{"formula": "Mg₄Au₂Sn", "sg": "R3̄m", "case": "In-for-Sn substitution, 1 out of 4", "xc": "MACE-MPA-0 (machine-learned potential)", "substitution energy [eV]": 0.03}
{"formula": "YPSe₄", "sg": "P1̄", "xc": "HSE06+D3(BJ)", "remark": "doubtful: it includes the strain energy of another functional's geometry", "formation energy [eV per atom]": -0.99}
{"formula": "Hf5TiSi4", "sg": "P4/m", "xc": "PBEsol+DMFT", "largest lasting moment of a d shell in the paramagnet [μB]": 0.338, "largest instantaneous moment of a d shell [μB]": 1.640, "mass enhancement of the quasiparticles": 1.095}
{"formula": "BaScZn2", "sg": "P4/mmm", "case": "(110) surface, 10.0 Å film", "xc": "PET-OMAD-S (machine-learned potential)", "surface energy [J/m²]": 0.54}
{"formula": "FeCo₃B₄", "sg": "Pm", "xc": "r²SCAN", "lattice constant a [Å]": 3.922, "lattice constant b [Å]": 3.012, "lattice constant c [Å]": 5.200}
{"formula": "MnCo2Sn", "sg": "Fm-3m", "case": "Ge substituting for Co, 12.5% Ge", "xc": "GGA-PBEsol", "density of states within about 0.4 eV of the Fermi level [states/eV per atom]": 0.492, "spin polarisation near the Fermi level [%]": 2.32, "net spin moment of the cell [μB]": 20.39, "largest spin moment on one atom [μB]": 3.260}
{"formula": "Cu₂SiSe₄", "sg": "I4̄2m", "case": "neutral Cu vacancy defect, relative to the pure elements, supercell of 35 atoms", "xc": "r²SCAN", "formation energy [eV]": 1.48}
{"formula": "SrZn₂Al₆", "sg": "P4/mmm", "xc": "HSE", "remark": "doubtful", "density of states within about 0.4 eV of the Fermi level [states/eV per atom]": 0.347}
{"formula": "Fe₃Co₂Ni₅", "sg": "P3m1", "xc": "r²SCAN", "density of states within about 0.4 eV of the Fermi level [states/eV per atom]": 0.926, "spin polarisation near the Fermi level [%]": -71.33, "largest spin moment on one atom [μB]": 2.772}
{"formula": "AcPtI", "case": "neutral Ac vacancy defect in a sheet, supercell of 24 atoms", "xc": "r²SCAN+rVV10", "remark": "doubtful", "net spin moment of the cell [μB]": 0.310, "largest spin moment on one atom [μB]": 0.041}
{"formula": "Ag3Te2", "sg": "P-421m", "case": "(001) surface, 5.1 Å film", "xc": "HSE", "density of states within about 0.2 eV of the Fermi level [states/eV per atom]": 0.976}
{"formula": "TiFe₂Rh", "sg": "F4̄3m", "case": "(110) surface, 4.2-Å-thick slab", "xc": "PET-OMat-S (machine-learned potential)", "surface energy [J/m²]": 2.01}
{"formula": "CdZn₇S₆Se₂", "sg": "P3m1", "case": "neutral Zn on the S site (site 1 of 6), supercell of 48 atoms", "xc": "r²SCAN", "mean outward shift of the defect site's first shell of neighbours [Å]": 0.117, "largest shift of a host atom [Å]": 0.213}
{"formula": "ZrTiPd₂Cu₂Al₂", "sg": "P4̄m2", "xc": "r²SCAN+SOC", "density of states within about 0.4 eV of the Fermi level [states/eV per atom]": 0.429}
{"formula": "InGaAlAs₃", "sg": "P3m1", "case": "(112̄0) surface, 6.2-Å-thick slab", "xc": "r²SCAN", "calculated band gap [eV]": 0.70}
{"formula": "Sc₄N₂Se₃", "sg": "C2/m", "case": "(010) surface, 5.5-Å-thick slab", "xc": "r²SCAN", "ionization potential [eV]": 4.43}
{"formula": "InAl₃N₄", "sg": "Amm2", "case": "neutral N vacancy defect (next to 3 Al and 1 In), relative to the pure elements, supercell of 32 atoms", "xc": "HSE", "remark": "doubtful: it includes the strain energy of another functional's geometry", "formation energy [eV]": 4.20}
{"formula": "Mg3PdAl3Ge2", "sg": "P-62m", "xc": "GGA-PBEsol", "density of states within about 0.4 eV of the Fermi level [states/eV per atom]": 0.236, "shear modulus (Hill average) [GPa]": 42.41, "Young's modulus (Hill average) [GPa]": 108.4, "elastic constant C11 [GPa]": 141.4, "elastic constant C12 [GPa]": 50.46, "elastic constant C13 [GPa]": 54.61}
{"formula": "LaRuGe3", "sg": "I4mm", "case": "neutral La vacancy, 25-atom cell", "xc": "N12", "density of states within about 0.4 eV of the Fermi level [states/eV per atom]": 0.526}
{"formula": "hafnium lead carbide MAX phase", "case": "(112̄0) surface, 5.0-Å-thick slab", "xc": "GGA-PBEsol", "calculated band gap [eV]": 0.00}
{"formula": "yttrium zirconate (Y₂Zr₂O₇)", "sg": "C2/m", "case": "(010) surface, 14.1-Å-thick slab", "xc": "DFT-LDA", "electron affinity [eV]": 2.37}
{"formula": "Cs₆Sn₂Bi₃Sb₃", "sg": "P1", "xc": "MS1", "density of states within about 0.4 eV of the Fermi level [states/eV per atom]": 0.162}
{"formula": "beryllium oxide (BeO)", "sg": "P6₃/m", "case": "neutral O vacancy defect, Be-rich environment, 36 atoms per supercell", "xc": "HSE", "remark": "doubtful: it includes the strain energy of another functional's geometry", "formation energy [eV]": 1.83}
{"formula": "HfGe₄SiN₈", "sg": "R3m", "case": "C-for-N substitution (next to 1 Si), 1 out of 32", "xc": "GGA-PBEsol", "remark": "doubtful", "calculated widest gap near the Fermi level [eV]": 0.526}
{"formula": "Zr3Ti3N", "sg": "P1", "xc": "GGA-PBEsol", "volume [Å³ per atom]": 17.5}
{"formula": "SnHg3Se4", "sg": "I-42m", "case": "(100) surface, 12.5 Å film", "xc": "GGA-PBEsol", "electron affinity [eV]": 4.35}
{"formula": "PdGeS₂Se", "sg": "C2/m", "xc": "rev-vdW-DF2", "mean electron effective mass [electron masses]": 0.35}
{"formula": "TaMoIr₂Co₄", "sg": "Amm2", "case": "neutral Ir vacancy defect, relative to the pure elements, supercell of 32 atoms", "xc": "PET-OMat-S (machine-learned potential)", "formation energy [eV]": 2.82}
{"formula": "lanthanum(III) selenide (La₂Se₃)", "sg": "R3̄c", "case": "(0001) surface, 6.5-Å-thick slab", "xc": "r²SCAN", "electron affinity [eV]": 2.33}
{"formula": "MnAu₃", "case": "(100) film, approx. thickness 8 Å, Pd instead of the outermost Au", "xc": "GGA-PBEsol", "net magnetic moment [μB per atom]": 1.15}
{"formula": "SrCaY₄S₈", "sg": "R3m", "case": "neutral Y vacancy defect (4-fold site), relative to the pure elements, supercell of 28 atoms", "xc": "r²SCAN+rVV10", "remark": "doubtful: the cells may differ in a second way, such as a distortion that only some of them made, so their differences needn't come from the stated change", "formation energy [eV]": 8.23}
{"formula": "HfNb₁₁", "sg": "C2/m", "case": "neutral Nb vacancy defect (site 5 of 5), supercell of 36 atoms", "xc": "r²SCAN", "mean outward shift of the defect site's first shell of neighbours [Å]": -0.036, "largest shift of a host atom [Å]": 0.398}